Simulation summary

Calculations on a Ga atom (bonded to 4 O; to 5 O without the defect; 2.45 Å from the defect) at an O vacancy (charge +2; the missing O was bonded to 3 In and 1 Ga; nearest metals In at 2.2 Å, In at 2.3 Å, In at 2.4 Å, Ga at 2.4 Å and In at 3.1 Å) in amorphous In-Ga-Zn oxide (In:Ga:Zn = 4:1:1) with HSE06 on r²SCAN geometries (remark: such values missed their lab check; a learned potential made the glass) yield a quadrupole coupling C_Q of ⁷¹Ga of 10.9 MHz.